First-principles data

1. RaCaSeTe [R3m]: r²SCAN+D3(BJ)-ATM mean electronic relative permittivity 5.323, long-wavelength refractive index (mean over directions) 2.307, birefringence (extraordinary less ordinary index) 0.027
2. Sc3H2FBr3I3 [Cm]: LAK (remark: doubtful: it includes the strain energy of another functional's geometry) energy of mixing from ScHBrI and ScFBrI in the R3m structure -2.153 meV/atom
3. Pb2AlTaO6 [Fm-3m], under 6 GPa pressure: r2SCAN (remark: without LO-TO splitting) top optical phonon 870 cm-1
4. Zr6Si2Al [P-62m]: HSE06 computed band gap 0.00 eV